{"formula": "Rb2Na3InS4", "sg": "P42/mcm", "xc": "GGA-PBE", "atomic volume [Å³ per atom]": 29.8}